[WO3(C2H4NO2)(OH)]²⁻ + C2H5NO2 ⇌ [WO3(C2H4NO2)2]²⁻ + H2O in water, ligand, in any protonation state: glycinate by r2SCAN-D4/SMD//B3LYP-D4 with no outer waters (remark: not checked against measurements, and ωB97M-V/SMD's mean absolute error on binding constants is 9.3 log units) => log10 of the equilibrium constant at 25 °C 2.3
ligand-exchange equilibrium [TiO(H2O)5]²⁺ + C3H6O3 ⇌ [Ti(C3H5O3)(OH)(H2O)3]²⁺ + 2 H2O in water, ligand, in any protonation state: L-lactate by DLPNO-CCSD(T)/CBS//B3LYP-D4 plus ωB97M-V/SMD solvation with no outer waters (remark: not checked against measurements, and ωB97M-V/SMD's mean absolute error on binding constants is 9.3 log units) => log10 of the equilibrium constant at 25 °C -7.8
ligand-exchange equilibrium [Zr(OH)2(H2O)6]²⁺ + C4H6O5 ⇌ [Zr(C4H4O5)(H2O)5]²⁺ + 3 H2O in water, ligand, in any protonation state: L-malate by ωB97M-V/C-PCM//B3LYP-D4 with no outer waters (remark: not checked against measurements, and ωB97M-V/SMD's mean absolute error on binding constants is 9.3 log units) => log10 of the equilibrium constant at 25 °C 3.8
1:1 complex formation in water (Ge(OH)4 + C6H5NO2 ⇄ Ge(C6H4NO2)(OH)3(H2O)), ligand, in any protonation state: picolinate by PBE0-D3(BJ)/SMD//B3LYP-D4 with 12 explicit outer waters (remark: not checked against measurements, and ωB97M-V/SMD's mean absolute error on binding constants is 2.5 log units) => log10 of the equilibrium constant at 25 °C 1.4
equilibrium in water between reactants [WO3(OH)]⁻ + C2H4O3 and products [WO2(C2H2O3)(OH)]⁻ + H2O, ligand, in any protonation state: glycolate by ωB97M-V/C-PCM//B3LYP-D4 with no outer waters (remark: not checked against measurements, and ωB97M-V/SMD's mean absolute error on binding constants is 9.3 log units) => log10 of the equilibrium constant at 25 °C 8.1
substitution equilibrium [Hf(OH)6]²⁻ + C2H5NO2 ⇄ [Hf(C2H3NO2)(OH)4]²⁻ + 2 H2O in aqueous medium, ligand, in any protonation state: acetohydroxamate by r2SCAN-D4/SMD//B3LYP-D4 with no outer waters (remark: not checked against measurements, and ωB97M-V/SMD's mean absolute error on binding constants is 9.3 log units) => log10 of the equilibrium constant at 25 °C 6.3
reaction [Zr(OH)4(H2O)2] + C6H6O3 ⇌ [Zr(C6H5O3)(OH)3(H2O)] + 2 H2O in aqueous solution, ligand, in any protonation state: maltolate by ωB97M-V/C-PCM//B3LYP-D4 with no outer waters (remark: not checked against measurements, and ωB97M-V/SMD's mean absolute error on binding constants is 9.3 log units) => log10 of the equilibrium constant at 25 °C 8.7
reaction [Hf(OH)4(H2O)2] + C4H6O5 ⇌ [Hf(C4H3O5)(OH)(H2O)3] + 2 H2O in aqueous solution, ligand, in any protonation state: L-malate by PBE0-D3(BJ)/SMD//B3LYP-D4 with 12 explicit outer waters (remark: not checked against measurements, and ωB97M-V/SMD's mean absolute error on binding constants is 2.5 log units) => log10 of the equilibrium constant at 25 °C 11.9